According to transition-state theory on rev-vdW-DF2//r2SCAN+rVV10, the reaction GeH4 → GeH3* + H* (opening one of the surface's Si-O bonds) on dried a-SiO2 with strained, exposed Si sites and 1.4 free OH/nm² (1.45 nm² slab cell, gas phase at 10 Pa) (remark: this method missed its lab check on sticking probabilities; one patch of a glass that a learned potential made; the product can fall back, so it assumes a further step that takes 1 s; the slab has a lower form) has a log10(r_net / s⁻¹) per site at 150 °C, competing reactions neglected of -3.3, a log10(r_net / s⁻¹) per site at 250 °C, competing reactions neglected of -4.4, a log10(r_net / s⁻¹) per site at 350 °C, competing reactions neglected of -5.6 and a log10(r_net / s⁻¹) per site at 450 °C, competing reactions neglected of -6.5.

According to transition-state theory on HSE06-D3(BJ)//r2SCAN+rVV10, the reaction Mo(CO)6 → MoC6O6(NH2)* (in which the surface's Si-N bond parts, with what it took from the surface in brackets) at a full inhibitor layer of trichloro(propyl)silane (bound by Si(nPr)Cl3 + H* → SiC3H7Cl2* + HCl; 2.6 per nm²), less one molecule per cell, on non-crystalline Si3N4 with 4.3 surface NH2 and 4.3 surface NH per square nanometer (1.16 nm² slab cell, gas phase at 10 Pa) (remark: not checked against measurements; from a constrained structure, not a true saddle; its edge-sharing tetrahedra may be unusually reactive; one patch of a glass that a learned potential made; the product can fall back, so it assumes a further step that takes 1 s; the slab has a lower form; with estimated vibrations) has a log10(r_net / s⁻¹) per site at 150 °C, competing reactions neglected of -18.6, a log10(r_net / s⁻¹) per site at 250 °C, competing reactions neglected of -16.0 and a log10(r_net / s⁻¹) per site at 350 °C, competing reactions neglected of -15.5.

At the transition-state theory on r2SCAN+rVV10 level, the reaction [C4H9S]* + MoOF4 → F* + [C4H9S]MoOF3* at a full inhibitor layer of butanethiol (bound by BuSH → C4H9S* + ½ H2; 5.6 per nm²) on bare TiN(100) slab (1.78 nm² slab cell, gas phase at 10 Pa) (remark: not checked against measurements; from a constrained structure, not a true saddle; in the adsorbed product the ligand only bridges to the surface; its electronic state is in doubt; other bonds change too; the adsorbed precursor is ionized, so this holds only at about one per cell; the product can fall back, so it assumes a further step that takes 1 s; the reference layer relaxed to a lower form; the top may be a constrained point on the way into the layer; with estimated vibrations) shows a log10(r_net / s⁻¹) per site at 250 °C, competing reactions neglected of -6.0, a log10(r_net / s⁻¹) per site at 400 °C, competing reactions neglected of -4.6 and a log10(r_net / s⁻¹) per site at 550 °C, competing reactions neglected of -4.3.

At the transition-state theory on r2SCAN+rVV10 level, the reaction C2H5S* → C2H5* + S* at a full inhibitor layer of ethanethiol (bound by EtSH → C2H5S* + ½ H2; 6.3 per nm²) on clean ruthenium (0001) surface (1.57 nm² of surface per supercell) (remark: this method missed its lab check on layers' densities and losses; the loss may only thin the layer; the product can fall back, so it assumes a further step that takes 1 s; the products may lie far above their lowest places) shows a log10(r_net / s⁻¹) per site at 150 °C, competing reactions neglected of 0.1, a log10(r_net / s⁻¹) per site at 250 °C, competing reactions neglected of 0.1, a log10(r_net / s⁻¹) per site at 350 °C, competing reactions neglected of 0.1 and a log10(r_net / s⁻¹) per site at 450 °C, competing reactions neglected of 0.1.

According to transition-state theory on r2SCAN+rVV10, the reaction O-H* + MoO2Cl2 → O-MoO2Cl* + HCl at a full inhibitor layer of butylphosphonic acid (bound by BuPO3H2 + OH* → PC4H10O3* + H2O; 3.3 per nm²) on amorphous HfO2 film surface with an areal OH density of 6.7/nm² (1.19 nm² slab cell, gas phase at 10 Pa) (remark: not checked against measurements; one patch of a glass that a learned potential made; with estimated vibrations) has a log10(r_net / s⁻¹) per site at 250 °C, competing reactions neglected of -2.4, a log10(r_net / s⁻¹) per site at 400 °C, competing reactions neglected of -2.0 and a log10(r_net / s⁻¹) per site at 550 °C, competing reactions neglected of -1.7.

At the transition-state theory on r2SCAN+rVV10 level, the reaction AlMe3 → AlMe2* + Me* (AlMe3 = trimethylaluminium) at a full inhibitor layer of butanethiol (bound by BuSH → C4H9* + S* + ½ H2; 2.7 per nm²) on clean tungsten (110) surface (1.48 nm² slab cell, gas phase at 10 Pa) (remark: not checked against measurements; from a constrained structure, not a true saddle; the inhibitors move aside, over an unknown barrier; the product can fall back, so it assumes a further step that takes 1 s; the top may be a constrained point on the way into the layer; with estimated vibrations) shows a log10(r_net / s⁻¹) per site at 150 °C, competing reactions neglected of -3.7, a log10(r_net / s⁻¹) per site at 250 °C, competing reactions neglected of -5.8 and a log10(r_net / s⁻¹) per site at 350 °C, competing reactions neglected of -7.3.

At the transition-state theory on rev-vdW-DF2//r2SCAN+rVV10 level, the reaction MoCl5 → MoCl4* + Cl* at a full inhibitor layer of 1,3-dimethylimidazol-2-ylidene (bound by IMe → C5H7N2* + ½ H2; 2.6 per nm²), less one molecule per cell, on clean molybdenum (110) surface (1.54 nm² slab cell, gas phase at 10 Pa) (remark: not checked against measurements; the product can fall back, so it assumes a further step that takes 1 s; with estimated vibrations) shows a log10(r_net / s⁻¹) per site at 250 °C, competing reactions neglected of 1.5, a log10(r_net / s⁻¹) per site at 400 °C, competing reactions neglected of 1.1 and a log10(r_net / s⁻¹) per site at 550 °C, competing reactions neglected of 0.9.

At the transition-state theory on optB88-vdW//r2SCAN+rVV10 level, the reaction [C2H5O]* + Mo(PhEt)2 → [C2H5O]Mo(PhEt)* + PhEt (Mo(PhEt)2 = bis(ethylbenzene)molybdenum) at a full inhibitor layer of ethanol (bound by EtOH + OH* → C2H5O* + H2O; 5.4 per nm²), less one molecule per cell, on amorphous Al2O3 film surface with an areal OH density of 7.2/nm² (1.11 nm² slab cell, gas phase at 10 Pa) (remark: not checked against measurements; crowded by its periodic images; from a constrained structure, not a true saddle; one patch of a glass that a learned potential made; the separated products may be too high; the slab has a lower form; the top may be a constrained point on the way into the layer; with estimated vibrations) shows a log10(r_net / s⁻¹) per site at 150 °C, competing reactions neglected of -24.5, a log10(r_net / s⁻¹) per site at 250 °C, competing reactions neglected of -20.2 and a log10(r_net / s⁻¹) per site at 350 °C, competing reactions neglected of -17.3.